Simulation summary

[r²SCAN] Ag at the Σ5 (210)[001] symmetric tilt grain boundary in fcc Cu, substituting on the most compressed Cu site, one solute atom per 0.86 nm² (remark: this method missed its lab check): energy of the segregated solute minus that of the solute on a substitutional site in bulk Cu = 0.00 eV